Simulation summary

2H-tungsten(IV) sulfide (P63/mmc), nitrogen-for-sulfur substitution, 2H polytype, lattice parameters from experiment, C3v defect in the -1 charge state
functional: HSE06 hybrid DFT
mean separation of the defect's nitrogen atom from 3 neighbouring tungsten atoms: 2.016 Å